First-principles data

[r2SCAN+rVV10 with HSE06 band edges] InGaSb2(112) [zincblende (110)] on top of AlSb(110) (remark: not checked against measurements): VBO (InGaSb2 − AlSb) = 0.60 eV, CBO (InGaSb2 − AlSb) = -0.84 eV
[r2SCAN+rVV10 with HSE06 band edges] Fd-3m Si(110) on F-43m ZnS(110) (remark: this method missed its lab check): CBO (Si − ZnS) = -0.60 eV
[r2SCAN with HSE06 band edges] NiSi2–Si(111) interface, with interfacial Ge (remark: this method failed its lab check): barrier height ΦBn = 0.59 eV, barrier height ΦBp = 0.53 eV
[r2SCAN+rVV10] cubic La2O3(110) on top of KTbS2(10-11): work of separation per unit area = 0.75 J/m², shortest interatomic distance across the interface = 2.26 Å, interface dipole barrier = -1.67 eV
[r2SCAN+rVV10] Ti3AlC2(0001) on top of Cu2O(111) (remark: this method failed a lab check: work of separation): work of separation per unit area = 5.52 J/m²
[DFT-r2SCAN] RhTe–ZnTe(001) interface: interfacial energy = 0.45 J/m²
[DFT-r2SCAN] amorphous SiO2/largely crystalline HfO2 with an oxide layer of 50% Ho and 50% W (remark: a learned potential made the glass): Vth change = -0.226 V, increase in stack thickness = 3.403 Å, energy difference ΔE per cation relative to the parent oxide crystal = -0.124 eV
[a dielectric-dependent hybrid with spin–orbit coupling] PbZr0.25Hf0.75O3/Sr0.5Pb0.5SnO3 on PbZr0.5Hf0.5O3(001): VBO (PbZr0.25Hf0.75O3 − Sr0.5Pb0.5SnO3) = 0.358 eV, calculated bandgap of PbZr0.25Hf0.75O3 = 3.446 eV, calculated bandgap of Sr0.5Pb0.5SnO3 = 3.132 eV